Q: What does r2SCAN+rVV10//rev-vdW-DF2 give for the elementary step SiH$_{2}$Cl$_{2}$(ads) → SiH$_{2}$Cl(ads) + Cl(ads) on PF$_{3}$-precovered (2.9 nm⁻²) δ-Ni$_{2}$Si(100) with Ni termination, indexed in the b < a < c setting (1.05 nm² of surface per periodic cell) (remark: not checked against measurements; the layer rearranges into a higher form than its reference, and a lower one may exist; it may split as it lands)?
A: The surface reaction energy ΔE, each adsorbate in its own cell is -0.67 eV.

Task: estimate the PBE0-D3(BJ) on r2SCAN+rVV10 geometries result for the reaction Zr-O + CH3OH → Zr-OCH3 + H-O of one molecule with one Zr-O bond in amorphous ZrO2 (at one 2.13 Å bond picked as typical, with the attacked Zr bonded to 6 O, and the leaving O to 3 Zr at angles of 110° and 143° to the bond) (remark: the same calculation in r2SCAN+rVV10 missed its lab check on reaction energies; a learned potential made the glass; other bonds change too; the search is unsure in glasses with a metal; the molecule splits at another bond first; the attacked bond doesn't fully break).
Answer: energy of reaction from the separated gas molecule and glass, negative when energetically favored 2.12 eV

Task: estimate the rev-vdW-DF2 result for Al(C$_{2}$H$_{5}$)$_{3}$* + ZrCl$_{4}$* → Al(C$_{2}$H$_{5}$)$_{3}$Cl* + ZrCl$_{3}$* over Al-terminated ZrAl$_{3}$(110) in the D0_23 structure (remark: this method puts whole depositions too far uphill).
Answer: surface reaction energy ΔE, each adsorbate in its own cell 0.96 eV

Q: What does optB88-vdW//rev-vdW-DF2 give for cyclo[C(O)CCH$_{2}$CHCCCH$_{2}$CH$_{2}$]_ads → cyclo[CCCH$_{2}$CH$_{2}$CCCH$_{2}$CH]_ads + O_ads at the iridium (100) surface (remark: not checked against measurements)?
A: The surface reaction energy ΔE, each adsorbate in its own cell is 0.07 eV.